Simulation summary

At the r2SCAN+rVV10 level, a substrate-free film of 7 cation planes cut parallel to (100) from a halite-type MgO crystal (Fm-3m) (3×3 cell with bare faces: 1 Sr substituted for Mg, 79 Å² cell, dopant layer = 2nd cation layer from the surface) (remark: not checked against measurements) shows a mean effective coordination number of Sr of 5.9, a mean bond length of Sr of 2.299 Å, a mean Bader charge of Sr of 1.44 e and a mean change in the bond vectors far from the dopants of 0.00 Å.